Within PBEsol, Ti₃Si₄C₇ in R3m (4.5 GPa) is found to have a calculated smallest direct gap of 1.150 eV.

CoPt7Ge4 in Pm (+3% biaxial strain in the (001) plane, other dimensions held) was studied in PBEsol (remark: doubtful), where its strain energy equals 31.42 meV per atom.

Within MACE-MPA-0 (machine-learned potential), Hf₂NbFe₄Ge₄ in Immm is found to have a lowest ω_opt(Γ) (< 0 if imaginary) of 60.34 cm-1.

nickel niobate (NiNb₂O₆) in Cmmm was studied in PBEsol (remark: not the ground state), where its net magnetic moment μ equals 0.22 μ_B/atom.